First-principles data

Formula  Space group  Theory  Mean nearest-neighbour (NN) distance of gold for a coordination number of 4 [Å]
CuAuCdGeS3Te  P1  r2SCAN  2.684